Calculated properties

When MoO2Cl2 adsorbed on chlorinated rutile TiO2(110), with 2.6 terminal Cl and 2.6 bridging Cl per nm² (coverage 0.87 per nm², intact) is calculated with r2SCAN+rVV10 (remark: not checked against measurements; depends on the slab's thickness), the Ead (negative values indicate attraction to the surface) is -1.37 eV.

When the gas-phase dissociative ionization e⁻ + Ti(tBu)Cl3 → TiCl3 + tBu⁺ + 2 e⁻ is calculated with ωB97M-V//ωB97X-D3(BJ) (remark: not checked against measurements), the reaction threshold energy from thermochemistry at 0 K is 8.46 eV.